According to DFT-r2SCAN, BaAl$_2$HfO$_6$ (barium aluminum hafnium oxide) (space group P4/mmm) has a calculated smallest direct gap of 2.983 eV. According to DFT-PBEsol, NbWTi2O8 (space group P2/m, #10) (+2% biaxial strain in the (010) plane) has a density of states within about 0.4 eV of the Fermi level of 0.465 states/eV per atom, an energy relative to the unstrained cell of 10.41 meV/atom and a mean in-plane stress, positive in tension of 8.055 GPa. At the r2SCAN+D3(BJ) level, Br$_3$OSb (space group C2/m) shows a volume of 25.2 Å³ per atom. According to DFT-PBEsol, HfSnS$_4$ (hafnium tin sulfide) (space group Cmmm) (uniaxial strain ∥ [100]: -0.75%) has a lattice constant a of 8.393 Å, a lattice constant b of 8.580 Å, a lattice constant c of 3.737 Å, a density of 5.251 g/cm³, a mean distance to the nearest neighbour of 2.500 Å and a shortest distance from S to its first shell of neighbours of 2.498 Å.